First-principles data

[r2SCAN meta-GGA] K2FeSe2O6 (R-3m): lowest Γ-point phonon frequency excluding acoustic modes (imaginary reported as negative) = -598.8 cm⁻¹